Computed values

Calculations on Li4NiOsO6 (C2) with r2SCAN+U yield a total magnetic moment per atom of 0.00 Bohr magnetons per atom.